DFT results

DFT-HSE06 predicts that SrSc₂O₄ (Cmcm) has a maximum directional lattice thermal conductivity κ_lat at T = 300 K with the HSE06 hybrid functional of 10.72 W m⁻¹ K⁻¹.

DFT-HSE06 gives SrLa₃LuSi₃O₁₃ (P2₁) (temperature: 300) a maximum directional lattice thermal conductivity κ_lat at T = 300 K with the HSE06 hybrid functional of 1.57 W m⁻¹ K⁻¹, an average lattice thermal conductivity without isotope scattering at 300 K from the Boltzmann transport equation using HSE06 of 1.55 W m⁻¹ K⁻¹, a proportion of heat-carrying phonon scattering due to 4-phonon interactions at 300 K (Peierls-Boltzmann equation, HSE06 hybrid functional) of 16.2 %, a phonon mean-free-path at a normalised accumulated thermal conductivity of 0.5 at 300 K (Peierls–Boltzmann equation, HSE06) of 21.3 nm, a 300 K lattice thermal conductivity (LTC) along a from the Peierls–Boltzmann equation using HSE06 of 1.56 W m⁻¹ K⁻¹ and a κ_lat along the b axis at 300 K from the phonon Boltzmann equation in HSE06 of 1.54 W m⁻¹ K⁻¹.

DFT-HSE06 gives columbite CaNb₂O₆ a maximum directional lattice thermal conductivity κ_lat at T = 300 K with the HSE06 hybrid functional of 5.58 W m⁻¹ K⁻¹.

DFT-HSE06 predicts that Y₃ScO₆ (R-3) has a maximum directional lattice thermal conductivity κ_lat at T = 300 K with the HSE06 hybrid functional of 12.59 W m⁻¹ K⁻¹.

DFT-HSE06 gives BaSr3Sc2Ga2O10 (P1) (temperature: 300) a maximum directional lattice thermal conductivity κ_lat at T = 300 K with the HSE06 hybrid functional of 2.54 W m⁻¹ K⁻¹, an average lattice thermal conductivity without isotope scattering at 300 K from the Boltzmann transport equation using HSE06 of 2.41 W m⁻¹ K⁻¹, a proportion of heat-carrying phonon scattering due to 4-phonon interactions at 300 K (Peierls-Boltzmann equation, HSE06 hybrid functional) of 10.9 %, a phonon mean-free-path at a normalised accumulated thermal conductivity of 0.5 at 300 K (Peierls–Boltzmann equation, HSE06) of 31.3 nm, a 300 K lattice thermal conductivity (LTC) along a from the Peierls–Boltzmann equation using HSE06 of 2.43 W m⁻¹ K⁻¹ and a κ_lat along the b axis at 300 K from the phonon Boltzmann equation in HSE06 of 2.54 W m⁻¹ K⁻¹.

DFT-HSE06 gives BaPbAl₄O₈ (Pm) (temperature: 300) a maximum directional lattice thermal conductivity κ_lat at T = 300 K with the HSE06 hybrid functional of 2.47 W m⁻¹ K⁻¹, an average lattice thermal conductivity without isotope scattering at 300 K from the Boltzmann transport equation using HSE06 of 2.20 W m⁻¹ K⁻¹, a proportion of heat-carrying phonon scattering due to 4-phonon interactions at 300 K (Peierls-Boltzmann equation, HSE06 hybrid functional) of 13.8 %, a phonon mean-free-path at a normalised accumulated thermal conductivity of 0.5 at 300 K (Peierls–Boltzmann equation, HSE06) of 5.5 nm, a 300 K lattice thermal conductivity (LTC) along a from the Peierls–Boltzmann equation using HSE06 of 2.12 W m⁻¹ K⁻¹ and a κ_lat along the b axis at 300 K from the phonon Boltzmann equation in HSE06 of 2.47 W m⁻¹ K⁻¹.

DFT-HSE06 gives Mg₃V₂O₈ (R-3m) a maximum directional lattice thermal conductivity κ_lat at T = 300 K with the HSE06 hybrid functional of 8.38 W m⁻¹ K⁻¹.